Task: estimate the r2SCAN result for C14 Laves phase KAu₂ [P6₃/mmc].
Answer: magnetic moment per atom 0.0 Bohr magnetons per atom